Relaxed structures from a DFT study of the reaction Si-OH + CH3OH → Si-OCH3 + H2O of one molecule with one Si-OH bond in amorphous SiO2 with one OH group to six Si (modelled as Si36O75H6)

They can include metastable forms, forms that only their symmetry keeps from distorting, and reference structures, such as a clean host or a free molecule. Many lattices were held, and may come from another functional. Learned potentials proposed many of the starting structures, and made any amorphous part.

A cell of the film with the gas or its products, at a minimum along the reaction's path (1 C, 10 H, 76 O and 36 Si atoms), relaxed in r2SCAN+rVV10:
123
Lattice="11.6697 0.0801 -0.1627 0.0801 11.7104 -0.3259 -0.1618 -0.3244 12.2447" pbc="T T T"
Si 8.253 2.972 -0.183
H 11.41 4.39 -0.124
O 0.48 4.927 -0.067
O 7.906 6.905 -0.142
O 9.438 0.063 -0.034
O 2.037 2.805 0.071
O 1.728 8.559 0.182
Si 1.728 1.254 0.356
Si 1.96 4.392 0.357
O 0.15 1.029 0.45
O 9.654 2.61 0.58
Si 5.384 2.696 0.619
Si 10.309 1.126 0.834
O 6.986 2.763 0.813
O 4.898 1.158 0.863
Si 8.212 7.04 1.419
O 2.446 0.73 1.705
O 4.675 3.604 1.742
O 9.679 6.374 1.748
Si 1.367 8.635 1.77
O 2.217 4.634 1.937
O 0.414 9.933 1.964
O 4.416 10.671 1.968
Si 4.019 0.516 2.075
O 8.342 8.553 2.066
O 0.589 7.251 2.159
O 6.98 6.344 2.254
O 10.315 0.834 2.424
Si 3.675 4.515 2.623
O 4.344 5.96 2.748
Si 10.907 6.831 2.726
O 2.708 8.784 2.675
O 5.323 8.364 2.791
H 0.434 10.449 2.78
Si 4.15 9.449 3.001
Si 5.666 6.81 3.078
O 4.301 1.287 3.453
O 11.228 5.544 3.645
O 10.398 8.08 3.638
Si 8.954 8.814 3.558
Si 10.711 1.359 3.899
O 10.98 2.952 3.861
O 9.086 10.362 3.946
O 3.453 3.779 4.039
O 0.402 0.495 4.54
O 4.22 9.986 4.536
Si 3.854 2.321 4.594
Si 10.697 4.366 4.59
O 5.933 6.589 4.67
O 8.046 8.114 4.691
O 6.997 0.134 4.97
O 9.53 1.075 4.967
O 9.107 4.509 4.981
Si 8.618 11.532 4.965
H 6.495 0.919 5.228
O 2.604 1.733 5.415
O 5.181 2.487 5.496
Si 7.013 7.33 5.615
Si 1.448 0.67 5.781
O 2.195 10.948 5.83
O 11.509 4.435 5.994
Si 3.736 10.429 6.013
Si 8.336 4.711 6.404
O 7.741 6.21 6.534
O 8.832 11.088 6.522
O 7.164 3.635 6.638
O 6.337 8.38 6.618
Si 5.599 3.294 6.837
O 4.513 -0.038 6.965
O 0.654 1.271 7.038
O 4.669 4.606 6.988
O 3.912 9.196 7.066
Si 11.042 4.631 7.532
O 9.422 4.59 7.599
Si 5.185 8.433 7.748
O 2.471 5.96 7.751
O 11.009 10.396 7.846
Si 9.707 11.367 7.85
O 1.003 8.242 7.878
O 5.377 2.239 8.042
Si 4 5.547 8.126
O 11.572 6.011 8.142
O 10.07 1.223 8.168
Si 11.57 1.813 8.217
O 4.817 6.938 8.23
Si 4.65 0.831 8.341
Si 1.28 6.76 8.494
O -0.074 3.323 8.569
Si 0.587 9.568 8.714
H 7.65 6.243 8.836
O 1.871 10.56 8.755
O 3.177 1.069 8.989
H 8.141 8.535 8.968
O 5.845 9.187 9.006
O 8.895 11.104 9.216
O 5.518 0.063 9.445
H 7.318 3.75 9.406
H 9.6 7.557 9.414
O 6.824 4.572 9.511
O 3.979 4.69 9.48
O 0.643 1.142 9.682
O 7.758 6.651 9.716
C 8.589 7.854 9.688
Si 2.007 0.288 9.771
Si 5.696 10.433 10.028
O 1.593 6.955 10.079
O 0.219 9.158 10.248
H 8.575 8.267 10.691
O 7.928 1.523 10.87
O 4.401 10.078 10.9
O 7.027 10.69 10.926
Si 8.237 -0.086 10.963
Si 4.375 4.495 11.025
Si 7.191 5.431 10.983
Si 0.689 7.851 11.117
H 3.802 10.748 11.259
O 2.25 0.107 11.368
O 4.79 2.943 11.399
O 11.005 7.164 11.384
O 5.596 5.462 11.479
O 8.145 4.168 11.563
H 11.161 6.27 11.746
O 2.991 4.824 11.827

A cell of the film with the gas or its products, at a minimum along the reaction's path (1 C, 10 H, 76 O and 36 Si atoms), relaxed in r2SCAN+rVV10:
123
Lattice="11.6697 0.0801 -0.1627 0.0801 11.7104 -0.3259 -0.1618 -0.3244 12.2447" pbc="T T T"
O 9.458 11.702 -0.338
H 11.327 4.442 -0.148
O 7.914 6.942 -0.147
O 0.409 4.97 -0.049
O 1.887 2.791 0.078
Si 1.656 1.227 0.348
O 1.856 8.545 0.302
O 0.086 0.943 0.408
Si 1.871 4.375 0.352
O 9.587 2.56 0.514
Si 5.319 2.591 0.607
Si 10.254 1.084 0.816
O 6.923 2.664 0.77
O 4.839 1.066 0.892
Si 8.232 7.093 1.429
O 2.363 0.744 1.718
O 4.614 3.531 1.706
O 9.677 6.386 1.733
O 2.188 4.63 1.917
Si 1.379 8.622 1.864
O 8.378 8.605 2.039
O 0.416 9.917 2.021
O 4.29 10.645 1.99
Si 3.923 0.492 2.107
O 6.984 6.392 2.221
O 0.577 7.245 2.213
O 10.286 0.849 2.415
Si 3.657 4.496 2.579
O 4.352 5.934 2.618
O 5.281 8.369 2.733
Si 10.889 6.812 2.754
O 2.665 8.753 2.846
H 0.474 10.486 2.801
Si 5.633 6.816 3.013
Si 4.119 9.438 3.053
O 4.224 1.27 3.479
O 11.21 5.504 3.63
Si 8.942 8.832 3.561
O 10.343 8.024 3.69
Si 10.714 1.346 3.893
O 11.038 2.926 3.874
O 9.144 10.372 3.943
O 3.457 3.801 4.019
O 0.402 0.466 4.519
Si 3.817 2.343 4.605
Si 10.712 4.332 4.601
O 5.851 6.592 4.601
O 7.922 8.191 4.621
O 4.279 9.998 4.569
O 9.546 1.075 4.981
O 9.121 4.409 4.969
Si 8.672 11.508 4.999
O 7.035 0.085 5.058
H 6.541 0.883 5.287
O 2.55 1.794 5.433
O 5.147 2.495 5.506
Si 6.951 7.321 5.543
Si 1.427 0.684 5.774
O 2.21 10.976 5.797
O 11.526 4.46 6
Si 3.74 10.458 6.023
O 7.718 6.173 6.343
Si 8.335 4.7 6.373
O 8.936 11.01 6.529
O 7.172 3.618 6.642
O 6.24 8.333 6.557
Si 5.611 3.294 6.837
O 4.507 -0.015 6.997
O 0.599 1.241 7.031
O 4.703 4.624 7.009
O 3.863 9.222 7.074
Si 11.029 4.641 7.536
O 9.417 4.641 7.57
Si 5.132 8.429 7.712
O 2.464 5.849 7.89
O 11.08 10.355 7.947
Si 9.749 11.286 7.896
O 1.091 8.21 7.997
O 5.398 2.252 8.057
O 10.06 1.155 8.24
Si 11.541 1.792 8.226
Si 4.031 5.53 8.172
O 11.588 5.987 8.2
O 4.731 6.976 8.259
Si 4.647 0.862 8.367
O 11.544 3.382 8.393
Si 1.296 6.709 8.605
O 8.196 7.835 8.598
H 7.659 8.635 8.719
O 1.949 10.609 8.724
Si 0.703 9.572 8.787
O 5.855 9.215 8.93
O 3.178 1.153 9.001
H 10.124 8.38 9.128
H 7.451 6.551 9.164
O 8.878 10.982 9.222
O 5.469 0.072 9.495
O 4.171 4.652 9.509
C 9.276 7.834 9.538
O 7.127 5.716 9.613
O 0.652 1.155 9.684
H 9.565 6.796 9.689
Si 2.03 0.33 9.774
Si 5.653 10.404 10.014
O 1.596 6.903 10.194
O 0.45 9.236 10.363
H 8.984 8.268 10.496
O 7.873 1.404 10.832
O 4.351 9.986 10.848
O 6.986 10.594 10.918
Si 8.206 -0.191 10.96
Si 4.324 4.362 11.073
Si 7.119 5.424 11.179
Si 0.8 7.896 11.23
H 3.767 10.634 11.267
O 2.252 0.122 11.373
O 4.675 2.785 11.381
O 7.984 4.053 11.448
O 11.075 7.32 11.551
O 5.572 5.202 11.677
O 2.908 4.74 11.763
H 11.165 6.398 11.855
Si 8.01 2.543 11.993

A cell of the film with the gas or its products, at a minimum along the reaction's path (1 C, 10 H, 76 O and 36 Si atoms), relaxed in r2SCAN+rVV10:
123
Lattice="11.6697 0.0801 -0.1627 0.0801 11.7104 -0.3259 -0.1618 -0.3244 12.2447" pbc="T T T"
H 11.168 6.71 -0.329
Si 8.188 3.018 -0.111
O 9.454 0.143 0.02
O 2.1 2.902 0.039
O 7.87 7.103 0.096
O 1.644 8.552 0.158
Si 2.019 4.496 0.293
Si 1.678 1.384 0.379
O 0.093 1.261 0.482
Si 5.315 2.708 0.625
O 9.537 2.676 0.719
O 4.795 1.172 0.854
Si 10.275 1.231 0.903
O 6.909 2.761 0.855
O 4.592 3.639 1.716
Si 8.2 7.164 1.66
Si 1.278 8.678 1.738
O 2.348 0.892 1.775
O 2.196 4.801 1.87
O 9.625 6.419 1.933
O 0.342 9.988 1.915
O 4.258 10.701 1.926
Si 3.906 0.56 2.089
O 0.496 7.308 2.143
O 8.376 8.671 2.263
O 6.965 6.432 2.44
O 10.316 0.848 2.47
Si 3.607 4.55 2.623
O 5.212 8.393 2.688
O 2.603 8.799 2.664
H 0.358 10.508 2.73
Si 10.909 6.869 2.837
O 4.349 5.938 2.883
Si 4.043 9.47 2.959
Si 5.596 6.901 3.172
O 4.305 1.288 3.452
O 11.345 5.575 3.687
Si 9.034 8.915 3.738
O 11.102 2.965 3.824
O 10.433 8.093 3.803
Si 10.747 1.391 3.926
O 3.287 3.734 3.973
O 9.257 10.46 4.08
O 4.148 9.965 4.502
O 0.394 0.464 4.574
Si 3.808 2.329 4.571
Si 10.788 4.361 4.571
O 5.828 6.871 4.773
O 8.053 8.298 4.846
O 9.191 4.511 4.891
O 7.064 0.176 4.963
O 9.564 1.208 5.018
H 6.538 0.97 5.138
Si 8.6 -0.065 5.355
O 2.609 1.688 5.419
O 5.147 2.574 5.413
Si 7.025 7.433 5.703
Si 1.444 0.65 5.808
O 2.161 10.919 5.878
O 11.56 4.383 5.998
Si 3.708 10.397 5.997
Si 8.358 4.701 6.28
O 7.172 3.627 6.413
O 7.772 6.191 6.396
O 8.843 11.232 6.595
Si 5.622 3.325 6.773
O 6.424 8.403 6.824
O 4.498 -0.061 6.884
O 4.689 4.639 6.947
O 0.672 1.323 7.041
O 3.934 9.179 7.055
O 9.409 4.529 7.51
Si 11.027 4.625 7.505
O 2.429 5.908 7.789
Si 5.163 8.426 7.826
O 11.046 10.436 7.822
O 5.346 2.207 7.908
O 1.026 8.25 7.886
Si 9.764 11.432 7.902
Si 3.983 5.529 8.101
O 11.512 6.04 8.076
O 4.752 6.932 8.247
Si 4.732 0.771 8.261
O 10.153 1.278 8.267
Si -0.016 1.782 8.417
Si 1.236 6.752 8.486
O -0.052 3.382 8.618
H 7.922 7.906 8.729
Si 0.587 9.573 8.723
O 1.881 10.537 8.838
H 7.61 4.483 9.033
O 3.349 0.927 9.099
O 6.831 3.902 9.102
O 5.794 0.011 9.202
H 9.475 7.131 9.152
O 5.7 9.134 9.164
H 7.156 3.001 9.252
O 8.984 11.159 9.279
O 4.041 4.635 9.432
C 8.478 7.391 9.512
O 0.81 1.219 9.666
O 7.781 6.172 9.828
Si 2.096 0.251 9.857
Si 5.78 10.52 9.973
O 1.469 6.906 10.09
O 0.137 9.137 10.224
H 8.568 8.027 10.394
O 4.431 10.526 10.84
O 7.939 1.591 10.909
O 7.074 10.749 10.925
Si 8.287 -0.022 10.998
Si 4.441 4.474 10.972
Si 0.579 7.84 11.111
H 0.071 4.357 11.22
Si 7.289 5.635 11.27
O 4.812 2.925 11.374
O 5.68 5.426 11.389
O 10.872 7.209 11.416
O 2.159 0.139 11.465
H 4.353 11.229 11.501
O 8.048 4.224 11.633
O 3.106 4.881 11.799
O 0.401 4.711 12.059

A cell of the film after the reaction, with the volatile product taken out (1 C, 8 H, 75 O and 36 Si atoms), relaxed in r2SCAN+rVV10:
120
Lattice="11.6697 0.0801 -0.1627 0.0801 11.7104 -0.3259 -0.1618 -0.3244 12.2447" pbc="T T T"
H 11.118 6.791 -0.289
O 0.511 5.057 -0.127
O 9.457 0.095 0.026
O 2.029 2.895 0.036
O 7.968 6.995 0.026
O 1.632 8.613 0.232
Si 1.974 4.486 0.286
Si 1.679 1.363 0.394
O 0.103 1.179 0.508
Si 5.337 2.689 0.572
O 9.558 2.665 0.597
O 4.831 1.156 0.831
O 6.933 2.763 0.757
Si 10.264 1.217 0.883
Si 8.257 7.145 1.594
O 4.625 3.638 1.656
O 2.386 0.915 1.786
Si 1.299 8.697 1.822
O 2.232 4.792 1.852
O 9.675 6.41 1.921
O 4.287 10.711 1.919
O 0.356 9.995 2.042
Si 3.946 0.571 2.079
O 0.543 7.308 2.222
O 8.427 8.67 2.158
O 6.999 6.461 2.376
O 10.266 0.92 2.47
Si 3.665 4.567 2.569
O 5.263 8.432 2.741
O 2.648 8.816 2.715
O 4.388 5.976 2.765
Si 10.921 6.875 2.873
H 0.384 10.508 2.862
Si 4.085 9.506 2.985
Si 5.637 6.909 3.131
O 4.373 1.317 3.428
Si 9.017 8.928 3.661
O 11.297 5.6 3.775
O 10.415 8.117 3.797
Si 10.698 1.428 3.938
O 11.042 3.005 3.89
O 3.415 3.786 3.953
O 9.217 10.472 4.02
Si 3.86 2.354 4.542
O 4.191 10.067 4.505
O 0.36 0.515 4.58
Si 10.733 4.388 4.662
O 5.858 6.778 4.731
O 7.997 8.3 4.728
O 7.033 0.136 5.029
O 9.518 1.202 5.024
O 9.137 4.511 5.007
Si 8.666 11.617 5.032
H 6.507 0.925 5.216
O 2.608 1.746 5.334
O 5.185 2.542 5.441
Si 7.014 7.448 5.648
Si 1.444 0.726 5.781
O 2.172 11.001 5.85
Si 3.723 10.503 5.99
O 11.525 4.417 6.078
Si 8.336 4.772 6.41
O 7.795 6.283 6.429
O 7.118 3.748 6.642
O 8.892 11.159 6.578
O 6.377 8.466 6.706
Si 5.57 3.339 6.791
O 4.492 0.055 6.899
O 4.583 4.617 6.911
O 0.723 1.413 7.037
O 3.922 9.279 7.039
O 9.395 4.591 7.618
Si 11.008 4.642 7.595
Si 5.148 8.471 7.747
O 11.117 10.416 7.796
O 2.396 5.847 7.922
Si 9.814 11.384 7.882
O 5.365 2.295 8.007
O 1.076 8.226 7.95
Si 3.979 5.548 8.091
O 4.709 6.971 8.099
O 10.183 1.235 8.23
O 11.502 6.045 8.192
Si 4.754 0.832 8.31
Si -0.004 1.783 8.423
Si 1.23 6.741 8.596
H 7.912 7.779 8.576
O -0.077 3.373 8.68
Si 0.641 9.576 8.744
O 1.938 10.54 8.843
O 3.371 0.969 9.147
H 9.319 6.827 9.115
O 5.709 9.118 9.103
O 5.805 0.007 9.202
O 9.061 11.078 9.268
O 4.246 4.692 9.424
C 8.348 7.23 9.407
O 0.815 1.193 9.665
O 7.456 6.143 9.735
Si 2.12 0.256 9.872
Si 5.801 10.486 9.943
O 1.464 6.937 10.192
H 8.478 7.896 10.263
O 0.176 9.192 10.257
O 7.944 1.484 10.845
O 4.463 10.487 10.827
O 7.114 10.655 10.877
Si 8.323 -0.106 10.971
Si 4.422 4.45 10.992
Si 7.248 5.569 11.221
Si 0.575 7.905 11.179
O 4.765 2.881 11.328
H -0.061 4.329 11.339
O 8.025 4.136 11.405
O 2.183 0.134 11.481
O 5.667 5.331 11.53
O 10.849 7.303 11.473
H 4.392 11.181 11.498
O 3.031 4.844 11.711
Si 8.038 2.637 11.999

A cell of the film after the reaction, with the volatile product taken out (1 C, 8 H, 75 O and 36 Si atoms), relaxed in r2SCAN+rVV10:
120
Lattice="11.6697 0.0801 -0.1627 0.0801 11.7104 -0.3259 -0.1618 -0.3244 12.2447" pbc="T T T"
H 11.096 6.816 -0.291
O 9.445 0.097 0.04
O 2.004 2.917 0.035
O 7.961 7.006 0.019
Si 1.955 4.512 0.252
O 1.639 8.62 0.262
Si 1.667 1.378 0.361
O 0.09 1.177 0.457
Si 5.322 2.689 0.571
O 9.549 2.665 0.623
O 4.816 1.16 0.842
O 6.918 2.767 0.75
Si 10.268 1.218 0.882
O 4.599 3.649 1.638
Si 8.266 7.15 1.585
O 2.356 0.906 1.753
O 2.22 4.854 1.806
Si 1.29 8.7 1.848
O 9.676 6.395 1.903
O 4.26 10.72 1.923
Si 3.913 0.58 2.079
O 8.46 8.673 2.143
O 0.336 9.987 2.081
O 0.532 7.311 2.233
O 7.006 6.478 2.375
O 10.303 0.912 2.465
Si 3.637 4.59 2.54
O 5.254 8.439 2.71
O 2.636 8.822 2.748
O 4.391 5.979 2.755
Si 10.917 6.845 2.869
H 0.408 10.54 2.871
Si 4.08 9.508 2.982
Si 5.634 6.92 3.115
O 4.299 1.325 3.437
O 11.317 5.555 3.736
Si 9.033 8.924 3.654
O 10.387 8.047 3.832
Si 10.719 1.399 3.944
O 11.077 2.972 3.921
O 3.33 3.802 3.907
O 9.303 10.46 4.011
Si 3.819 2.398 4.531
O 4.217 10.057 4.508
O 0.389 0.485 4.572
Si 10.756 4.369 4.657
O 5.845 6.806 4.718
O 7.95 8.377 4.704
O 7.068 0.094 5.03
O 9.533 1.165 5.022
O 9.158 4.495 4.984
Si 8.7 11.569 5.04
O 2.591 1.798 5.373
O 5.138 2.643 5.4
Si 7.01 7.476 5.622
H 6.357 0.175 5.68
Si 1.449 0.745 5.786
O 2.223 11.046 5.876
Si 3.761 10.519 5.987
O 11.537 4.447 6.078
Si 8.346 4.792 6.371
O 7.835 6.314 6.357
O 7.116 3.792 6.61
O 8.901 11.127 6.594
O 6.377 8.46 6.712
O 4.609 0.056 6.844
Si 5.568 3.39 6.75
O 4.604 4.685 6.91
O 0.664 1.408 7.016
O 3.945 9.32 7.062
O 9.391 4.626 7.595
Si 11.003 4.661 7.59
Si 5.163 8.493 7.767
O 11.113 10.407 7.826
Si 9.808 11.368 7.908
O 5.373 2.327 7.959
O 2.403 5.85 7.957
O 1.079 8.226 7.975
Si 3.993 5.575 8.109
O 11.506 6.047 8.216
O 4.692 7.014 8.152
Si 4.784 0.863 8.271
O 10.164 1.221 8.26
Si -0.03 1.786 8.415
O 11.558 3.455 8.508
H 7.987 7.675 8.501
Si 1.233 6.744 8.624
Si 0.65 9.581 8.764
O 1.942 10.551 8.831
O 3.369 0.965 9.054
O 5.758 9.159 9.099
O 5.815 0.052 9.198
H 9.336 6.778 9.239
O 9.038 11.063 9.285
O 4.286 4.692 9.417
C 8.344 7.196 9.41
O 0.83 1.215 9.636
O 7.419 6.137 9.739
Si 2.133 0.275 9.832
Si 5.8 10.527 9.938
O 1.46 6.945 10.22
H 8.395 7.929 10.218
O 0.207 9.218 10.287
O 7.964 1.503 10.847
O 4.435 10.509 10.781
O 7.085 10.704 10.905
Si 8.316 -0.092 10.985
Si 4.422 4.441 10.986
Si 7.237 5.566 11.231
Si 0.582 7.923 11.206
O 4.748 2.868 11.32
H -0.072 4.362 11.29
O 2.208 0.182 11.442
O 8.034 4.147 11.423
O 10.843 7.341 11.491
H 4.333 11.186 11.464
O 5.661 5.313 11.556
O 3.016 4.845 11.664
Si 8.038 2.645 12.013
O 0.332 4.756 12.075

A cell of the film after the gas was taken out (6 H, 75 O and 36 Si atoms), relaxed in r2SCAN+rVV10:
117
Lattice="11.6697 0.0801 -0.1627 0.0801 11.7104 -0.3259 -0.1618 -0.3244 12.2447" pbc="T T T"
O 9.497 11.72 -0.327
H 11.404 4.377 -0.212
O 0.464 4.932 -0.109
O 7.961 6.945 -0.11
O 1.983 2.78 0.059
O 1.639 8.572 0.232
Si 1.934 4.372 0.309
O 0.117 0.993 0.447
Si 1.692 1.227 0.352
O 9.619 2.579 0.532
Si 5.357 2.604 0.583
O 4.865 1.078 0.849
Si 10.279 1.101 0.836
O 6.959 2.683 0.763
Si 8.254 7.09 1.466
O 2.406 0.732 1.716
O 4.651 3.55 1.675
O 9.681 6.361 1.792
Si 1.318 8.627 1.826
O 2.229 4.652 1.874
O 4.35 10.63 1.953
Si 3.974 0.477 2.073
O 8.408 8.603 2.067
O 0.365 9.913 2.077
O 6.998 6.387 2.241
O 0.566 7.23 2.209
O 10.288 0.855 2.432
Si 3.679 4.484 2.567
O 4.38 5.914 2.683
O 2.674 8.747 2.71
Si 10.901 6.801 2.792
O 5.291 8.348 2.762
H 0.434 10.443 2.883
Si 4.115 9.422 3.006
Si 5.66 6.804 3.056
O 4.295 1.249 3.44
Si 8.98 8.842 3.581
O 11.227 5.508 3.692
O 10.377 8.03 3.72
Si 10.704 1.344 3.914
O 11.028 2.927 3.897
O 3.448 3.75 3.98
O 9.177 10.382 3.961
O 0.382 0.45 4.548
O 4.21 9.969 4.532
Si 3.841 2.3 4.565
Si 10.701 4.324 4.634
O 5.914 6.581 4.642
O 7.963 8.2 4.643
O 7.019 0.078 4.952
O 9.525 1.09 4.993
O 9.105 4.42 4.995
Si 8.641 11.522 4.983
H 6.475 0.821 5.245
O 2.579 1.731 5.381
O 5.168 2.468 5.466
Si 6.996 7.345 5.577
Si 1.436 0.663 5.779
O 2.195 10.95 5.832
O 11.485 4.421 6.05
Si 3.736 10.431 6.008
Si 8.314 4.714 6.391
O 7.793 6.232 6.419
O 8.835 11.059 6.534
O 6.297 8.363 6.584
O 7.111 3.684 6.654
Si 5.561 3.277 6.81
O 4.518 -0.022 6.923
O 4.596 4.57 6.941
O 0.652 1.287 7.032
O 3.912 9.223 7.081
O 9.367 4.6 7.623
Si 10.99 4.609 7.581
Si 5.171 8.408 7.732
O 11.035 10.332 7.807
O 2.404 5.818 7.899
O 1.033 8.171 7.937
Si 9.725 11.292 7.861
O 5.362 2.231 8.027
Si 3.98 5.505 8.114
O 10.085 1.149 8.196
Si 11.565 1.779 8.229
O 11.512 5.978 8.217
O 4.718 6.926 8.155
Si 4.68 0.798 8.326
O 11.526 3.367 8.447
Si 1.234 6.693 8.591
Si 0.598 9.524 8.722
O 1.875 10.523 8.755
O 3.224 1.005 9.02
O 5.857 9.103 9.006
H 8.157 5.747 9.153
O 8.942 10.998 9.236
O 5.59 -0.004 9.371
O 4.192 4.633 9.448
O 7.31 5.832 9.614
O 0.683 1.124 9.672
Si 2.028 0.241 9.78
Si 5.721 10.376 9.985
O 1.51 6.912 10.177
O 0.211 9.169 10.263
O 7.924 1.417 10.832
O 4.385 10.076 10.82
O 7.024 10.618 10.921
Si 8.251 -0.187 10.962
Si 4.378 4.377 11.013
Si 7.207 5.452 11.178
Si 0.602 7.864 11.163
H 3.877 10.763 11.271
O 2.235 0.075 11.384
O 4.752 2.814 11.351
O 8.044 4.065 11.442
O 10.884 7.225 11.415
O 5.63 5.263 11.546
O 2.971 4.749 11.726
H 11.015 6.331 11.776
Si 8.052 2.552 11.994

A cell of the film with the gas or its products, at a minimum along the reaction's path (1 C, 10 H, 76 O and 36 Si atoms), relaxed in r2SCAN+rVV10:
123
Lattice="12.1212 -0.1404 -0.359 -0.1419 11.7578 -0.3131 -0.3611 -0.3112 11.8695" pbc="T T T"
O 7.915 0.941 -0.23
H 10.65 4.836 -0.248
O 9.245 9.62 -0.18
Si 1.89 0.582 0.159
O 10.467 1.381 0.28
Si 7.556 4.254 0.322
O 7.876 5.797 0.641
O 1.734 2.085 0.722
O 8.775 3.281 0.725
Si 8.959 1.673 0.765
Si 2.194 3.621 0.759
O 2.496 11.34 0.885
O 6.26 3.69 1.09
O 3.412 7.695 1.146
Si 9.742 9.22 1.302
O 11.358 9.246 1.306
O 3.687 3.6 1.352
O 1.268 4.591 1.664
O 9.358 7.701 1.7
Si 8.004 6.834 1.878
O 6.83 7.968 1.853
Si 5.032 4.195 1.98
O 5.001 5.801 1.961
O 0.465 7.069 2.231
O 8.784 1.113 2.265
O 9.124 10.275 2.359
Si 2.104 10.957 2.422
Si 3.962 6.939 2.454
O 1.624 9.423 2.624
Si 0.23 8.609 2.671
O 5.778 10.266 2.687
Si 1.224 5.754 2.789
O 1.035 0.197 3.123
Si 6.14 8.745 3.091
O 7.998 5.909 3.2
O 2.733 6.21 3.224
Si 9.278 -0.005 3.327
O 4.755 7.948 3.441
O 3.367 11.142 3.382
O 5.215 3.686 3.491
O 5.52 1.053 3.609
Si 4.951 11.281 3.645
O 10.776 0.351 3.829
O 11.67 8.496 3.778
O 0.333 2.565 4.06
O 0.454 5.193 4.082
H 8.006 6.224 4.115
Si 0.188 0.97 4.244
Si 4.858 2.352 4.311
O 7.147 8.764 4.348
O 3.236 2.275 4.377
O 8.27 -0.054 4.601
H 8.068 0.78 5.043
Si 0.228 3.886 4.99
H 2.832 1.727 5.065
O 5.129 10.938 5.217
O 10.856 3.738 5.262
Si 11.18 8.675 5.294
O 9.593 9.029 5.372
H 6.008 10.821 5.601
O 0.831 0.609 5.696
Si 8.046 8.643 5.669
O 5.479 2.515 5.798
H 4.322 5.348 5.959
O 7.971 7.064 6.059
O 11.492 7.306 6.094
O 1.345 3.923 6.172
O -0.08 10.001 6.32
O 8.892 4.712 6.736
O 4.808 4.98 6.707
Si 0.382 11.485 6.707
Si 10.346 4.008 6.781
O 7.387 9.591 6.826
Si 4.848 3.374 7.008
Si 8.433 6.155 7.343
O 3.367 2.77 7.351
O 11.457 5.016 7.425
O 11.457 0.26 7.531
Si 11.278 6.616 7.545
O 10.348 2.61 7.576
Si 1.915 3.472 7.615
O 1.744 11.518 7.583
H 6.345 5.898 8.045
O 9.737 6.884 7.991
Si 11.507 1.715 8.247
O 5.864 3.254 8.248
O 0.856 2.484 8.328
O 7.229 6.068 8.406
Si 7.17 9.738 8.435
O 2.236 4.687 8.648
O 5.813 8.992 8.94
O 3.524 10.213 8.923
O 7.024 11.308 8.885
O 0.223 7.32 8.96
Si 2.082 10.905 9.035
O 8.441 9.028 9.135
O 0.902 9.838 9.327
O 9.576 4.436 9.65
O 11.286 1.53 9.832
Si 5.631 3.099 9.832
H 8.633 4.454 9.877
Si 4.662 9.62 9.904
O 9.8 11.042 9.889
Si 0.309 8.522 10.037
Si 2.848 4.648 10.147
O 5.589 1.52 10.171
O 4.248 3.835 10.22
O 10.921 8.649 10.175
Si 9.54 9.481 10.22
H 11.385 5.061 10.334
Si 6.465 0.211 10.532
O 2.252 0.229 10.57
O 6.879 3.802 10.601
C 10.345 5.071 10.672
O 3.085 6.15 10.659
H 10.031 6.111 10.832
O 5.329 10.816 10.786
Si 10.865 0.398 10.904
O 3.983 8.556 10.889
O 1.804 3.897 11.124
O 1.339 8.08 11.203
Si 2.856 7.543 11.431
O 0.018 -0.265 11.843
